r2SCAN+rVV10 gives Ba6AuN (P-31m) a formation energy of -0.36 eV per atom.